Computed values

With r2SCAN, we obtain for an In atom (bonded to 5 O; 3.73 Å from the defect) at interstitial H (charge -1; as H on metal; nearest metals Zn at 1.6 Å, Zn at 1.7 Å, Zn at 2.5 Å, Zn at 2.9 Å and Zn at 3.1 Å) in a-InGaZnO$_{4}$ (low density, 5.53 g/cc) (remark: such values missed their lab check, which had only other elements; a learned potential made the glass; usually not the lowest form at this charge; includes a lasting rearrangement of the glass) a ¹¹⁵In NQCC (C_Q) of 285 MHz and a quadrupolar asymmetry of 0.80.